{"compound": "bare Ru(0001)", "system": "reaction HfCp(NMe2)3 → Hf(C5H5)(NMe2)2* + NMe2* (HfCp(NMe2)3 = (cyclopentadienyl)tris(dimethylamido)hafnium) at a full inhibitor layer of pivalic acid (bound by tBuCOOH → C5H9O2* + ½ H2; 3.8 per nm²), 1.57 nm² cell", "method": "rev-vdW-DF2//r2SCAN+rVV10", "remark": "not checked against measurements; from a constrained structure, not a true saddle; the inhibitors move aside, over an unknown barrier", "transition-state energy (relative to the separated reactants) [eV]": 4.80, "activation barrier (from the adsorbed state) [eV]": 5.35, "shift of the transition-state energy by the inhibitor (inhibited less uninhibited surface, each at its best site) [eV]": 6.57}
{"compound": "clean W(110)", "system": "reaction [C6H4N3]H* + Hf(NMe2)4 → [C6H4N3]Hf(NMe2)3* + HNMe2 (Hf(NMe2)4 = tetrakis(dimethylamido)hafnium) at a full inhibitor layer of benzotriazole (bound by benzotriazole → C6H5N3*; 2.0 per nm²), lateral cell area: 1.48 nm²", "method": "rev-vdW-DF2//r2SCAN+rVV10", "remark": "not checked against measurements", "transition-state energy (relative to the separated reactants) [eV]": -0.59, "activation barrier (from the adsorbed state) [eV]": 0.35, "reaction energy (from the separated reactants to the adsorbed products) [eV]": -1.36, "reaction energy (from the separated reactants to the separated products) [eV]": -0.78}
{"compound": "OH-terminated amorphous Al₂O₃ (7.2 OH nm⁻²)", "system": "reaction O-H* + MoO2Cl2 → O-MoO2Cl* + HCl at a full inhibitor layer of acetylacetone (enol) (bound by Hacac + OH* → C5H7O2* + H2O; 3.6 per nm²), lateral cell area: 1.11 nm²", "method": "r2SCAN+rVV10", "remark": "not checked against measurements; one patch of a glass that a learned potential made; the slab has a lower form", "transition-state energy (relative to the separated reactants) [eV]": 0.79, "activation barrier (from the adsorbed state) [eV]": 1.20, "reaction energy (from the separated reactants to the adsorbed products) [eV]": 0.49, "reaction energy (from the separated reactants to the separated products) [eV]": 0.87}
{"compound": "amorphous SiO2 with 4.1 OH per nm²", "system": "reaction O-[C3H9Si]* + TaCl5 → O-TaCl4* + [C3H9Si]Cl at a full inhibitor layer of (dimethylamino)trimethylsilane (bound by SiMe3(NMe2) + H* → SiC3H9* + C2H7N; 2.8 per nm²), less one molecule per cell,, 1.45 nm² cell", "method": "r2SCAN+rVV10", "remark": "not checked against measurements; one patch of a glass that a learned potential made; the slab has a lower form", "transition-state energy (relative to the separated reactants) [eV]": 0.92, "activation barrier (from the adsorbed state) [eV]": 1.77, "reaction energy (from the separated reactants to the adsorbed products) [eV]": -0.22, "reaction energy (from the separated reactants to the separated products) [eV]": -0.48}
{"compound": "clean Cu(111)", "system": "reaction Hf(NMe2)4 → Hf(NMe2)3* + NMe2* (Hf(NMe2)4 = tetrakis(dimethylamido)hafnium) at a full inhibitor layer of hexafluoroacetylacetone (enol) (bound by Hhfac → C5HO2F6* + ½ H2; 2.7 per nm²), lateral cell area: 1.48 nm²", "method": "r2SCAN+rVV10", "remark": "not checked against measurements; from a constrained structure, not a true saddle; the inhibitors move aside, over an unknown barrier", "transition-state energy (relative to the separated reactants) [eV]": 1.16, "activation barrier (from the adsorbed state) [eV]": 1.80}
{"compound": "a-Si₃N₄ with 4.3 NH₂/nm² and 4.3 NH/nm²", "system": "reaction MeSO3H → O3SMe* + H* (by O-H scission, opening one of the surface's Si-N bonds; MeSO3H = methanesulfonic acid), lateral cell area: 1.16 nm²", "method": "HSE06-D3(BJ)//r2SCAN+rVV10", "remark": "r2SCAN+rVV10 missed its lab check on barriers; a higher saddle may lie on the way; its edge-sharing tetrahedra may be unusually reactive; one patch of a glass that a learned potential made; the slab has a lower form", "transition-state energy (relative to the separated reactants) [eV]": -1.21, "largest barrier from a minimum on the path itself [eV]": 0.42}
{"compound": "organosilicate glass (SiCOH) with CH2 as a quarter of its bridges (modelled as Si32C16O48H32)", "system": "reaction Si-O + HCl → Si-Cl + H-O of one molecule with one Si-O bond, mean over 3 typical bonds", "method": "r2SCAN+rVV10", "remark": "barely checked against measurements; the glass is a bond-switching model; probably about 0.2 eV too low, to judge by coupled cluster on molecules; at some sites the attacked bond doesn't fully break; a higher saddle may lie on the way; at some sites a higher saddle may lie on the way", "transition-state energy (relative to the free gas and the empty glass) [eV]": 1.58, "activation barrier (from the molecule's lowest state beside the bond) [eV]": 1.89}
{"compound": "OH-terminated amorphous HfO₂ (6.7 OH nm⁻²)", "system": "reaction O-[C5H13O2Si]* + Ru(EtCp)2 → O-Ru(EtCp)* + [C5H13O2Si]EtCp* (Ru(EtCp)2 = bis(ethylcyclopentadienyl)ruthenium) at a full inhibitor layer of trimethoxy(propyl)silane (bound by Si(nPr)(OMe)3 + H* → SiC5H13O2* + CH4O; 2.5 per nm²), less one molecule per cell,, lateral cell area: 1.19 nm²", "method": "HSE06-D3(BJ)//r2SCAN+rVV10", "remark": "not checked against measurements; from a constrained structure, not a true saddle; one patch of a glass that a learned potential made", "transition-state energy (relative to the separated reactants) [eV]": 5.01, "activation barrier (from the adsorbed state) [eV]": 6.13}